Calculated properties

* Hf-O bond cleavage in the Hf(OH)3-OTi(OH)3 cluster model of doped or mixed HfO2 by H3PO4 in aqueous solution, 3 additional explicit H₂O, etchant at 1 mol L⁻¹, path starting with binding of the new group at the metal center: r²SCAN-D4/SMD//B3LYP-D4 (remark: this method missed its lab check; includes the metal's uptake of water; the metal may hold too few waters; forms with a further bridge, which can be much lower, were left out) Gibbs free energy of the first transition state (Hf-O bond formation) relative to the separated reactants at 25 °C -47.9 kJ/mol, ΔG‡(TS2, H transfer) measured from the separated reactants at 25 °C -72.9 kJ/mol, Gibbs free energy of the second intermediate (bond intact, new non-water ligand on the metal) relative to the separated reactants at 25 °C -92.0 kJ/mol, Gibbs free energy change from the isolated reactants to transition state 3 (hafnium–oxygen bond scission) at 25 °C -37.1 kJ/mol
* adsorbed SiCl4 on the Si-terminated tetragonal-phase MoSi2(112) slab with a preadsorbed PF3 coverage of 4.0 nm⁻², surface cell area 1.24 nm²: rev-vdW-DF2 (remark: the surface itself rearranges; the layer rearranges into a lower form than its reference; an adsorbed state may be short-lived; the layer has a lower arrangement that the search missed; the search may have missed a lower arrangement of the layer) largest Cl-Si bond length inside the adsorbate 2.04 Å
* monoclinic HfO2 (space group P21/c, monoclinic), complex formed by substitutional indium on the hafnium site and substitutional nitrogen on the oxygen site (In_Hf–N_O), charge +1, spin 1/2, on the O site with 3 Hf at a mean 2.08 Å, about C1 symmetry, nucleus: Hf with 7 O at 2.03 to 2.24 Å, 3.08 Å from the atom with the most spin: r²SCAN on HSE06 geometries (remark: the isotropic part lacks core polarization) A_iso(¹⁷⁷Hf) 26.2 MHz, ¹⁷⁷Hf anisotropic hyperfine parameter b (A∥ = a + 2b) 2.55 MHz
* InGaZnO4 (space group P2/m, monoclinic), complex formed by substitutional lithium on the zinc site and substitutional tin on the indium site (Li_Zn–Sn_In), cation-ordered structure, In site coordinated by 6 O, average distance 2.19 Å, total magnetic moment 2 μB for q = +2 and 1 μB for q = +1: HSE06 + one-dimensional multiphonon theory (remark: the pair isn't bound at some charges; one charge would lose its carrier to a band; from an extrapolated curve; other routes probably dominate; such values missed their lab check badly, and real capture can be far faster) direct multiphonon-emission cross section for conduction-band electron capture at 300 K, q = +2 1.1e-23 cm², direct multiphonon-emission cross section for conduction-band electron capture at 450 K, q = +2 3.4e-22 cm², electron capture coefficient C_n at 300 K by direct multiphonon capture, initial charge state +2 2.5e-16 cm³/s, local Arrhenius activation energy of the electron-capture cross-section σ_n at about 300 K, trap charge +2 before capture 0.21 eV
* the reaction NH3* → NH2* + H* on Si-terminated NbSi2(10-12) precovered with 5.9 N per nm², 1.53 nm² cell: r²SCAN+rVV10//rev-vdW-DF2 (remark: the same calculation in rev-vdW-DF2 missed its lab check on clean surfaces' barriers; the surface itself rearranges; the layer rearranges into a lower form than its reference; an adsorbed state may be short-lived; the layer has a lower arrangement that the search missed; counts from the reactant's rearranged layer; the top may be too high, as its layer is in a higher form than the reactant's) activation barrier relative to the adsorbed reactant 1.07 eV
* NH2/NH-terminated amorphous Si3N4 (4.3 NH2/nm², 4.3 NH/nm²), band of the Si-N stretch of NH2 bonded to Hf and Si (one mode per cell) at the reacting site after the step N-H* + HfCl4 → N-HfCl3* + HCl, cell area 1.2 nm²: rev-vdW-DF2 (remark: such values missed their lab check in r2SCAN+rVV10; one small patch, and a learned potential made the glass; the product may have lower forms) harmonic frequency ω 736 cm-1
* the third transition state in the aqueous cleavage of the Si-O bond of Si(OH)3-OSi(OH)2F (a cluster model of SiO2) by acid hydrolysis with H3O⁺, 3 further explicit waters, etchant at 1 mol/L, associative path; at this point: Si-O breaks and H transfer: ωB97M-V/SMD//B3LYP-D4 (remark: a structure keeps a stray imaginary mode) Si-O WBO (bond to leaving group) 0.32, IAO partial charge of the central Si 1.90 e, net atomic charge of the leaving O from IAO population analysis -0.86 e
* Al8SbAs7 (space group F-43m, cubic), substitutional potassium on the aluminum site (K_Al), ordered alloy, 16e site, CN = 4 (As), mean bond 2.48 Å: DD-RSH-CAM (remark: a charge may not be stable) q_max (stable charge states) 1 e